{"formula": "Mg2Hg3STe4", "sg": "R3m", "xc": "r²SCAN", "density [g/cm³]": 6.030, "mean distance to the nearest neighbour [Å]": 2.735, "lattice constant a [Å]": 4.540, "lattice constant c [Å]": 55.20, "mean distance from the Hg site to its first shell of neighbours [Å]": 2.758}
{"formula": "As2BiScSe4Te2", "sg": "No. 8", "xc": "r2SCAN+D3(BJ)", "density [g/cm³]": 5.995, "mean distance to the nearest neighbour [Å]": 2.670, "lattice constant a [Å]": 19.76, "lattice constant b [Å]": 3.937, "lattice constant c [Å]": 6.983, "β of the conventional cell [°]": 96.19}
{"formula": "Ag2GeSSe3Zn", "sg": "No. 8", "xc": "r²SCAN", "density [g/cm³]": 5.407, "mean distance to the nearest neighbour [Å]": 2.382, "lattice constant a [Å]": 7.787, "lattice constant b [Å]": 7.899, "lattice constant c [Å]": 7.325, "β of the conventional cell [°]": 121.9}
{"formula": "Ga2S2Se", "sg": "No. 8", "xc": "HSE", "density [g/cm³]": 3.650, "mean distance to the nearest neighbour [Å]": 2.280, "lattice constant a [Å]": 16.70, "lattice constant b [Å]": 3.740, "lattice constant c [Å]": 9.012, "β of the conventional cell [°]": 114.0}
{"formula": "BaO3PdRa", "sg": "No. 15", "xc": "r²SCAN", "density [g/cm³]": 7.875, "mean distance to the nearest neighbour [Å]": 2.278, "lattice constant a [Å]": 5.698, "lattice constant b [Å]": 13.47, "lattice constant c [Å]": 5.698, "β of the conventional cell [°]": 92.90}
{"formula": "Au5Pd", "sg": "No. 123", "xc": "r²SCAN", "density [g/cm³]": 17.68, "mean distance to the nearest neighbour [Å]": 2.857, "lattice constant a [Å]": 2.925, "lattice constant c [Å]": 11.98, "mean distance from the Pd site to its 12 nearest neighbours [Å]": 2.846}
{"formula": "A15 SnV3", "sg": "No. 223", "case": "(001)-plane biaxial strain: +0.5%", "xc": "r²SCAN", "density [g/cm³]": 7.463, "mean distance to the nearest neighbour [Å]": 2.532, "shortest distance from Sn to its first shell of neighbours [Å]": 2.756, "longest distance from Sn to its first shell of neighbours [Å]": 2.768, "strain normal to the (001) plane [%]": -0.470}
{"formula": "VTaC2", "sg": "R-3m", "xc": "r²SCAN", "density [g/cm³]": 10.54, "mean distance to the nearest neighbour [Å]": 2.144, "lattice constant a [Å]": 3.068, "lattice constant c [Å]": 14.84, "mean distance from the V site to its 6 nearest neighbours [Å]": 2.128}
{"formula": "C6Hf4NbV", "sg": "No. 12", "xc": "r²SCAN", "density [g/cm³]": 11.02, "mean distance to the nearest neighbour [Å]": 2.243, "lattice constant a [Å]": 16.66, "lattice constant b [Å]": 3.210, "lattice constant c [Å]": 5.556, "β of the conventional cell [°]": 109.4}
{"formula": "ZnIn2GeO6", "sg": "R-3", "xc": "r²SCAN", "density [g/cm³]": 6.958, "mean distance to the nearest neighbour [Å]": 1.960, "lattice constant a [Å]": 5.343, "lattice constant c [Å]": 13.43, "mean distance from the Ge site to its 6 nearest neighbours [Å]": 1.903}
{"formula": "Ti6MoSn", "sg": "Pm-3", "xc": "r²SCAN", "density [g/cm³]": 6.041, "mean distance to the nearest neighbour [Å]": 2.587, "lattice constant a [Å]": 5.167, "mean distance from the Ti site to its 14 nearest neighbours [Å]": 3.003}
{"formula": "HRbSn", "sg": "No. 40", "xc": "GGA-PBEsol", "density [g/cm³]": 3.855, "mean distance to the nearest neighbour [Å]": 2.116, "lattice constant a [Å]": 4.722, "lattice constant b [Å]": 13.48, "lattice constant c [Å]": 5.555, "mean distance from the Rb site to its 2 nearest neighbours [Å]": 2.731}
{"formula": "AlB4Zn", "sg": "No. 191", "xc": "r²SCAN", "density [g/cm³]": 4.295, "mean distance to the nearest neighbour [Å]": 1.965, "lattice constant a [Å]": 3.019, "lattice constant c [Å]": 6.642, "mean distance from the Zn site to its 12 nearest neighbours [Å]": 2.470}
{"formula": "Al3As4In", "sg": "No. 215", "case": "-1.6% uniaxial deformation along [001]", "xc": "r²SCAN", "density [g/cm³]": 4.286, "mean distance to the nearest neighbour [Å]": 2.482, "shortest distance from Al to its first shell of neighbours [Å]": 2.464, "longest distance from Al to its first shell of neighbours [Å]": 2.465, "mean transverse strain [%]": 0.542}
{"formula": "Cu4GeS3Se5SiZn2", "sg": "No. 1", "xc": "HSE", "density [g/cm³]": 4.922, "mean distance to the nearest neighbour [Å]": 2.283, "lattice constant a [Å]": 6.357, "lattice constant b [Å]": 6.754, "lattice constant c [Å]": 7.675, "mean distance from Si to its 4 nearest neighbours [Å]": 2.226}
{"formula": "In2MoO8Se", "sg": "No. 65", "xc": "r²SCAN", "density [g/cm³]": 6.114, "mean distance to the nearest neighbour [Å]": 1.953, "lattice constant a [Å]": 6.636, "lattice constant b [Å]": 6.917, "lattice constant c [Å]": 6.302, "mean distance from the Se site to its 6 nearest neighbours [Å]": 2.019}
{"formula": "Co2Ni2PdPt", "sg": "No. 44", "xc": "r²SCAN", "density [g/cm³]": 12.09, "mean distance to the nearest neighbour [Å]": 2.476, "lattice constant a [Å]": 4.681, "lattice constant b [Å]": 4.703, "lattice constant c [Å]": 6.697, "mean distance from Ni to its 6 nearest neighbours [Å]": 2.355}
{"formula": "Hg2SiSeS3", "sg": "P1", "xc": "r²SCAN", "density [g/cm³]": 5.933, "mean distance to the nearest neighbour [Å]": 2.287, "lattice constant a [Å]": 5.508, "lattice constant b [Å]": 5.551, "lattice constant c [Å]": 6.715, "mean distance from S to its nearest neighbour [Å]": 2.136}
{"formula": "AgCuSe3SiTeZn", "sg": "No. 1", "xc": "HSE", "density [g/cm³]": 5.369, "mean distance to the nearest neighbour [Å]": 2.412, "lattice constant a [Å]": 5.797, "lattice constant b [Å]": 5.863, "lattice constant c [Å]": 7.012, "mean distance from Se to its 4 nearest neighbours [Å]": 2.482}
{"formula": "rock-salt CdO", "case": "(001)-plane biaxial strain: -1.6%", "xc": "r²SCAN", "density [g/cm³]": 8.310, "mean distance to the nearest neighbour [Å]": 2.315, "shortest distance from O to its first shell of neighbours [Å]": 2.315, "longest distance from O to its first shell of neighbours [Å]": 2.393, "strain normal to the (001) plane [%]": 1.712, "measured": "unstrained CdO (Fm-3m): density 8.15 g/cm³ (293 K, crystalline)"}
{"formula": "NiAl7", "sg": "C2/m", "xc": "r²SCAN", "density [g/cm³]": 3.457, "mean distance to the nearest neighbour [Å]": 2.690, "lattice constant a [Å]": 9.616, "lattice constant b [Å]": 5.538, "lattice constant c [Å]": 4.750, "β of the conventional cell [°]": 109.9}
{"formula": "AsBr2Ca3I", "sg": "No. 123", "xc": "r²SCAN", "density [g/cm³]": 3.648, "mean distance to the nearest neighbour [Å]": 2.959, "lattice constant a [Å]": 6.103, "lattice constant c [Å]": 5.888, "mean distance from the I site to its 4 nearest neighbours [Å]": 3.052}
{"formula": "BrCaNSr", "sg": "No. 10", "xc": "GGA-PBEsol", "density [g/cm³]": 4.171, "mean distance to the nearest neighbour [Å]": 2.657, "lattice constant a [Å]": 6.549, "lattice constant b [Å]": 3.787, "lattice constant c [Å]": 7.445, "β of the conventional cell [°]": 107.1}
{"formula": "ITeTl3", "sg": "No. 12", "xc": "r2SCAN+rVV10", "density [g/cm³]": 7.715, "mean distance to the nearest neighbour [Å]": 3.262, "lattice constant a [Å]": 12.51, "lattice constant b [Å]": 4.609, "lattice constant c [Å]": 13.50, "β of the conventional cell [°]": 106.3}
{"formula": "Ni3Sn", "sg": "No. 139", "xc": "r²SCAN", "density [g/cm³]": 9.741, "mean distance to the nearest neighbour [Å]": 2.583, "lattice constant a [Å]": 3.774, "lattice constant c [Å]": 7.054, "shortest distance from Sn to another atom [Å]": 2.583}
{"formula": "CsRbAu2Br2F4", "sg": "Cm", "xc": "GGA-PBEsol", "density [g/cm³]": 5.144, "mean distance to the nearest neighbour [Å]": 2.283, "lattice constant b [Å]": 6.559, "lattice constant c [Å]": 8.879, "β of the conventional cell [°]": 111.5, "mean distance from the Br site to its first shell of neighbours [Å]": 2.383}
{"formula": "CuGaMg", "sg": "No. 189", "xc": "r²SCAN", "density [g/cm³]": 5.474, "mean distance to the nearest neighbour [Å]": 2.571, "lattice constant a [Å]": 6.473, "lattice constant c [Å]": 3.952, "mean distance from the Ga site to its 12 nearest neighbours [Å]": 2.812}
{"formula": "Cu4LiTi", "sg": "No. 216", "xc": "r²SCAN", "density [g/cm³]": 6.560, "mean distance to the nearest neighbour [Å]": 2.534, "lattice constant a [Å]": 6.789, "mean distance from the Ti site to its 16 nearest neighbours [Å]": 2.846}
{"formula": "Mo2NbPtS8", "sg": "No. 187", "xc": "rVV10", "density [g/cm³]": 5.278, "mean distance to the nearest neighbour [Å]": 2.465, "lattice constant a [Å]": 3.306, "lattice constant c [Å]": 24.47, "mean distance from the Nb site to its 6 nearest neighbours [Å]": 2.489}
{"formula": "Co2AlSi3", "sg": "Pn-3m", "xc": "r²SCAN", "density [g/cm³]": 4.882, "mean distance to the nearest neighbour [Å]": 2.330, "lattice constant a [Å]": 5.382, "mean distance from Si to its 4 nearest neighbours [Å]": 2.330, "mean distance from Al to its 4 nearest neighbours [Å]": 2.330}
{"formula": "In2ICl", "sg": "C2/m", "xc": "GGA-PBEsol", "density [g/cm³]": 4.395, "mean distance to the nearest neighbour [Å]": 2.741, "lattice constant a [Å]": 10.21, "lattice constant b [Å]": 5.392, "lattice constant c [Å]": 11.51, "β of the conventional cell [°]": 110.8}
{"formula": "Li2TlPO4", "sg": "I-42m", "xc": "HSE", "density [g/cm³]": 5.144, "mean distance to the nearest neighbour [Å]": 1.839, "lattice constant a [Å]": 5.271, "lattice constant c [Å]": 7.279, "mean distance from the Li site to its 4 nearest neighbours [Å]": 2.159}